{"compound": "tetragonal Ce2CdN2Se2", "space_group": "P4_2/nmc, tetragonal", "method": "r2SCAN meta-GGA", "valence-band separation Ev1 − Ev2 [eV]": 0.00}
{"compound": "Er3Al5O12", "space_group": "Ia-3d", "method": "r2SCAN meta-GGA", "valence-band separation Ev1 − Ev2 [eV]": 0.00}
{"compound": "trigonal ordered LiBa0.5Ca0.5As", "space_group": "P-3m1, trigonal", "method": "r2SCAN meta-GGA", "valence-band separation Ev1 − Ev2 [eV]": 0.18}
{"compound": "C9H27Si3Sn", "space_group": "R32", "method": "r²SCAN+rVV10", "valence-band separation Ev1 − Ev2 [eV]": 0.01}
{"compound": "orthorhombic CsSmMgTe3", "space_group": "Cmcm, orthorhombic", "method": "r²SCAN+rVV10", "valence-band separation Ev1 − Ev2 [eV]": 0.00}
{"compound": "trigonal BaSnPoO6", "space_group": "P312, trigonal", "method": "r2SCAN meta-GGA", "valence-band separation Ev1 − Ev2 [eV]": 0.00}
{"compound": "rhombohedral Ca2SI2", "space_group": "R-3m, rhombohedral", "method": "r²SCAN+rVV10", "valence-band separation Ev1 − Ev2 [eV]": 0.00}
{"compound": "Zn2Ge3O8", "space_group": "P4332", "method": "r2SCAN meta-GGA", "valence-band separation Ev1 − Ev2 [eV]": 0.00}
{"compound": "C12H10Br3N3O2", "space_group": "P-1", "method": "r²SCAN+rVV10", "valence-band separation Ev1 − Ev2 [eV]": 0.16}
{"compound": "HoY2Ag3S6", "space_group": "C2/m", "method": "r²SCAN+rVV10", "valence-band separation Ev1 − Ev2 [eV]": 0.00}
{"compound": "rhombohedral KSrBr3", "space_group": "R-3, rhombohedral", "method": "r²SCAN+rVV10", "valence-band separation Ev1 − Ev2 [eV]": 0.00}
{"compound": "monoclinic Mg6Se5S", "space_group": "C2/m, monoclinic", "method": "r2SCAN meta-GGA", "valence-band separation Ev1 − Ev2 [eV]": 0.00}
{"compound": "tetragonal Th2(CN2)N2", "space_group": "I4/mmm, tetragonal", "method": "r2SCAN meta-GGA", "valence-band separation Ev1 − Ev2 [eV]": 1.00}
{"compound": "orthorhombic SeOF2", "space_group": "Pca2_1, orthorhombic", "method": "r²SCAN+rVV10", "valence-band separation Ev1 − Ev2 [eV]": 0.34}
{"compound": "rhombohedral BaNb2O3(PO4)2", "space_group": "R-3c, rhombohedral", "method": "r2SCAN meta-GGA", "valence-band separation Ev1 − Ev2 [eV]": 0.00}
{"compound": "Ag6BrCl5", "space_group": "P3m1", "method": "r²SCAN+rVV10", "valence-band separation Ev1 − Ev2 [eV]": 0.00}
{"compound": "monoclinic Li3SnSiO4(BO3)", "space_group": "P2_1/m, monoclinic", "method": "r2SCAN meta-GGA", "valence-band separation Ev1 − Ev2 [eV]": 0.00}
{"compound": "Ca2As2O7", "space_group": "P-1", "method": "r2SCAN meta-GGA", "valence-band separation Ev1 − Ev2 [eV]": 0.10}
{"compound": "monoclinic K2HgSnS4", "space_group": "C2, monoclinic", "method": "r²SCAN+rVV10", "valence-band separation Ev1 − Ev2 [eV]": 0.30}
{"compound": "cubic RbKHgSe", "space_group": "F-43m, cubic", "method": "r²SCAN+rVV10", "valence-band separation Ev1 − Ev2 [eV]": 0.37}
{"compound": "orthorhombic Ba5SiSb2", "space_group": "Pnma, orthorhombic", "method": "r²SCAN+rVV10", "valence-band separation Ev1 − Ev2 [eV]": 0.00}
{"compound": "NaCu2PSe4", "space_group": "I-42m", "method": "r2SCAN meta-GGA", "valence-band separation Ev1 − Ev2 [eV]": 0.43}
{"compound": "monoclinic Rb6AuH2Cl3", "space_group": "C2/m, monoclinic", "method": "r²SCAN+rVV10", "valence-band separation Ev1 − Ev2 [eV]": 0.00}
{"compound": "orthorhombic Ba2SrF6", "space_group": "Immm, orthorhombic", "method": "r2SCAN meta-GGA", "valence-band separation Ev1 − Ev2 [eV]": 0.00}